First-principles data

compound	space group	case	functional	remark	result
Hf₂Mo₂C₃N	No. 47	-	DFT-PBEsol	-	DOS near EF (about ±0.2 eV) 0.474 states/eV per atom; Hill-averaged shear modulus GH 162.7 GPa; Young's modulus (Voigt–Reuss–Hill average) 406.6 GPa; Poisson's ratio (Voigt–Reuss–Hill average) 0.250; polycrystalline longitudinal sound velocity 6.599 km s⁻¹; vt (polycrystal) 3.811 km s⁻¹
B2 YIn	No. 221	-	DFT-PBEsol	-	DOS near EF (about ±0.2 eV) 0.498 states/eV per atom; ⟨vF⟩ 4.158 10⁵ m/s; intraband plasma frequency ωp (isotropic average) 3.573 eV; direction-averaged resistivity scaling figure of merit (ρ0λ) 23.60 10⁻¹⁶ Ω m²
Ti2NbCu	Fm-3m	-	OFR2	-	DOS near EF (about ±0.2 eV) 0.917 states/eV per atom; ⟨vF⟩ 2.698 10⁵ m/s
TiNi2Al	P4/mmm	-	DFT (LDA)	-	DOS near EF (about ±0.2 eV) 0.916 states/eV per atom; ⟨vF⟩ 3.078 10⁵ m/s
Zr₃Ga	No. 223	-	DFT-PBEsol	-	DOS near EF (about ±0.2 eV) 1.160 states/eV per atom; Hill-averaged shear modulus GH 55.40 GPa; Young's modulus (Voigt–Reuss–Hill average) 142.2 GPa; elastic modulus C11 204.1 GPa; elastic modulus C12 61.75 GPa; elastic modulus C44 46.83 GPa
V₂Ni₂PtPd	No. 25	(100)-plane biaxial strain: -1%	DFT-r2SCAN	-	DOS near EF (about ±0.2 eV) 0.805 states/eV per atom; elastic strain energy 3.181 meV/atom; average in-plane normal stress (+ tensile, − compressive) -3.996 GPa
Sr₃Ga₂SnSi	No. 44	-	r2SCAN+SOC	-	DOS near EF (about ±0.2 eV) 0.276 states/eV per atom
Sc₃Zn₂Ga	No. 164	-	r2SCAN+SOC	-	DOS near EF (about ±0.2 eV) 0.678 states/eV per atom
MgYScPt2	I-4m2	+0.5% biaxial strain in the (001) plane	DFT-r2SCAN	-	DOS near EF (about ±0.2 eV) 0.678 states/eV per atom; elastic strain energy 0.424 meV/atom; average in-plane normal stress (+ tensile, − compressive) 0.620 GPa
LaYSiSe	No. 160	-	DFT (LDA)	-	DOS near EF (about ±0.2 eV) 0.297 states/eV per atom; ⟨vF⟩ 3.964 10⁵ m/s
CuTiP2	P4/nmm	-	vdW-DF-cx	doubtful: the average over energy may be far from the value at the Fermi level itself, and can even change the other way	DOS near EF (about ±0.2 eV) 0.367 states/eV per atom
Ti₆InSn₂	No. 189	-	DFT-PBEsol	-	DOS near EF (about ±0.2 eV) 0.819 states/eV per atom; Hill-averaged shear modulus GH 43.04 GPa; Young's modulus (Voigt–Reuss–Hill average) 115.0 GPa; elastic modulus C11 173.9 GPa; elastic modulus C12 102.6 GPa; elastic modulus C13 95.77 GPa